Computed values

| crystal | symmetry | case | method | remark | result |
|---|---|---|---|---|---|
| monoclinic HfO2 | P21/c | -0.75% biaxial strain in the (001) plane | PBE | doubtful | strain energy 1.783 meV per atom |
| Co6MoTi | P-6m2 | ε_biax = +2.4% in the (0001) plane, all other strains zero | EAM (force field) | - | strain energy 15.70 meV per atom; mean in-plane normal stress in the tension-positive convention 8.057 GPa |
| Si3C5 | P-43m | -0.75% biaxial strain in the (001) plane | GFN1-xTB (tight binding) | - | strain energy 1.553 meV per atom; mean in-plane normal stress in the tension-positive convention -3.421 GPa |
| Ga3P2N | Cc | +1% uniaxial strain parallel to [100] | PET-MAD-S 1.6 (machine-learned potential) | - | strain energy 0.966 meV per atom; tension-positive uniaxial stress 1.768 GPa |